{"formula": "ordered Sc₀.₇₅In₀.₂₅N", "sg": "Pm3̄m", "xc": "PET-OMAD-S (machine-learned potential)", "Debye temperature from elastic constants [K]": 727.0}
{"formula": "PtPdSn₈ (100) surface", "sg": "C222", "case": "slab thickness = 13.1 Å", "xc": "PBE", "WF [eV]": 4.18}
{"formula": "HfMoC", "sg": "P3m1", "xc": "RPBE", "density of states N(E) averaged over approximately E_F ± 0.2 eV [states/eV per atom]": 0.632, "⟨v_F⟩ [10⁵ m/s]": 2.076}
{"formula": "Sn3S2Se4", "sg": "R3", "case": "sheet, 1 layer", "xc": "PBE", "remark": "doubtful: it includes the strain energy of another functional's geometry", "ΔH_f [eV/atom]": -0.35}
{"formula": "D019 MoRh₃ (0001) surface", "sg": "P6₃/mmc", "case": "slab thickness = 8.7 Å", "xc": "PBE", "density of states N(E) averaged over approximately E_F ± 0.2 eV [states/eV per atom]": 1.300}
{"formula": "HfTiSi2", "sg": "Pmn21", "case": "(100) surface, 7.4 Å film", "xc": "PBEsol", "average nearest-neighbor distance ⟨d_NN⟩ [Å]": 2.483, "slab thickness d between the centres of the outermost atoms [Å]": 5.720, "shortest nearest-neighbor distance [Å]": 2.378}
{"formula": "tantalum mononitride", "sg": "P6₃/mmc", "xc": "LDA", "density of states N(E) averaged over approximately E_F ± 0.4 eV [states/eV per atom]": 0.249}
{"formula": "theta-Al₂Cu (101) surface", "case": "slab thickness = 7.5 Å", "xc": "PBEsol", "WF [eV]": 4.52}